Calculated properties

Compound, Space group, Method, Result
monoclinic Al2Se3, "Cc, No. 9", r2SCAN+rVV10 and r2SCAN, dimensionless Fröhlich coupling strength for electrons 0.710; conduction-band polaron binding energy 28 meV; polaron-renormalized electron effective mass 0.43 mₑ; effective longitudinal optical phonon frequency 39 meV
rhombohedral ordered Sr0.5Ca0.5Te0.5Se0.5, "R3m, No. 160", r2SCAN+rVV10 and r2SCAN, dimensionless Fröhlich coupling strength for electrons 1.38; conduction-band polaron binding energy 37 meV; polaron-renormalized electron effective mass 0.50 mₑ; hole Fröhlich coupling constant 1.60; polaron binding energy Ep (holes) 43 meV; hole polaron effective mass 0.81 mₑ
orthorhombic BiAuO3, "Pbcm, No. 57", r²SCAN, dimensionless Fröhlich coupling strength for electrons 2.25; conduction-band polaron binding energy 79 meV; polaron-renormalized electron effective mass 1.4 mₑ; hole Fröhlich coupling constant 2.31; polaron binding energy Ep (holes) 81 meV; hole polaron effective mass 1.5 mₑ
orthorhombic TeO2, "Pnma, No. 62", r2SCAN+rVV10 and r2SCAN, dimensionless Fröhlich coupling strength for electrons 1.89; conduction-band polaron binding energy 101 meV; polaron-renormalized electron effective mass 0.61 mₑ; hole Fröhlich coupling constant 4.57; polaron binding energy Ep (holes) 254 meV; effective longitudinal optical phonon frequency 54 meV
rhombohedral YI3, "R-3, No. 148", r2SCAN+rVV10 and r2SCAN, dimensionless Fröhlich coupling strength for electrons 3.20; conduction-band polaron binding energy 69 meV; hole Fröhlich coupling constant 2.76; polaron binding energy Ep (holes) 59 meV; effective longitudinal optical phonon frequency 21 meV
rhombohedral V2Fe3Ge2, "R3m, No. 160", r²SCAN, dimensionless Fröhlich coupling strength for electrons 0.217; conduction-band polaron binding energy 10 meV; polaron-renormalized electron effective mass 0.58 mₑ; hole Fröhlich coupling constant 0.388; polaron binding energy Ep (holes) 18 meV; hole polaron effective mass 2.0 mₑ
monoclinic PbGe(PO4)2, "C2/c, No. 15", r²SCAN, dimensionless Fröhlich coupling strength for electrons 4.04; conduction-band polaron binding energy 169 meV; polaron-renormalized electron effective mass 1.4 mₑ; hole Fröhlich coupling constant 7.79; effective longitudinal optical phonon frequency 40 meV
triclinic RbH3P2O6, "P-1, No. 2", r²SCAN, dimensionless Fröhlich coupling strength for electrons 8.21; effective longitudinal optical phonon frequency 64 meV